L21 AuAgZn2, neutral Ag vacancy (V_Ag), 32-atom simulation cell by revTPSS → density of states N(E) averaged over approximately EF ± 0.4 eV 0.266 states/eV per atom
Mn3Co3AsP2 in P-62m by DFT-LDA → density of states N(E) averaged over approximately EF ± 0.4 eV 0.780 states/eV per atom, spin polarization around the Fermi energy -22.93 %, highest spin magnetic moment among all atomic sites 2.659 μB